Computed values

- orthorhombic Ca2IrPt3Si4 (C222), Zr-for-Ca substitution, 1 in every 6 substituted: DFT (r2SCAN) a 5.772 Å, b-axis lattice constant 5.771 Å, c 10.11 Å, average bond length at the dopant site (16 nearest neighbors) 3.167 Å, relative change in volume per atom -1.122 %
- rhombohedral Sc8As3Te4S (R-3m): DFT (r2SCAN) a 7.907 Å, c 19.98 Å
- orthorhombic RuNiGe4 (Fmmm): DFT (r2SCAN) a 8.289 Å, b-axis lattice constant 8.289 Å, c 10.49 Å
- BiSeBr, 2D form: DFT (r2SCAN) a 4.154 Å, separation of the outermost nuclei along the surface normal 3.444 Å
- trigonal Zr3SSe4Te (P3m1): r2SCAN+D3(BJ) a 3.795 Å, c 18.70 Å
- hexagonal Zr4InGeN2 (P-6m2): DFT (r2SCAN) a 3.298 Å, c 14.16 Å, mass per unit volume 7.225 g/cm^3, average nearest-neighbour interatomic distance 2.451 Å, minimum nearest-neighbour distance 2.267 Å
- hexagonal YHBrI (P63mc), Cl-for-Br substitution, 1 in every 8 substituted: r2SCAN+D3(BJ) a 3.901 Å, c 14.72 Å, average bond length at the dopant site (6 nearest neighbors) 2.818 Å, relative change in volume per atom -0.543 %
- tetragonal TaFePd14 (P4/mmm), Pt-for-Pd substitution (site 4 of 5), 1 in every 28 substituted: DFT (r2SCAN) a 5.561 Å, c 7.717 Å, average bond length at the dopant site (12 nearest neighbors) 2.736 Å, relative change in volume per atom 0.079 %
- Chevrel-phase Mo6TlS8: DFT (r2SCAN) a 9.312 Å, c 11.71 Å
- hexagonal Mg15Mn (P-6m2): DFT (r2SCAN) a 6.340 Å, c 10.12 Å
- scheelite-type YVO4 (I41/a), Bi-for-Y substitution, 1 in every 4 substituted: hybrid DFT (HSE06) a 5.039 Å, c 11.31 Å, average bond length at the dopant site (8 nearest neighbors) 2.429 Å, relative change in volume per atom 1.930 %
- tetragonal ScIrCoB2 (I-4m2): DFT (r2SCAN) a 3.625 Å, c 8.560 Å
- monoclinic Sc3IrGa3 (C2/m), Hg-for-Ga substitution (next to 1 Ga and 3 Ir), 1 in every 18 substituted: DFT (r2SCAN) a 10.18 Å, b-axis lattice constant 3.939 Å, c 13.90 Å, average bond length at the dopant site (4 nearest neighbors) 2.728 Å, relative change in volume per atom 0.801 %
- rhombohedral LaPtPdIn (R3m): DFT (r2SCAN) a 4.646 Å, c 14.35 Å
- CrRu2Sn (R-3m), Cd substituting for Sn, 1 in 8: DFT (r2SCAN) a 4.378 Å, c 10.71 Å, average bond length at the dopant site (8 nearest neighbors) 2.705 Å, relative change in volume per atom 0.010 %
- triclinic TaW3S3Se5 (P1): r2SCAN+D3(BJ) a 3.290 Å, b-axis lattice constant 5.697 Å, c 13.11 Å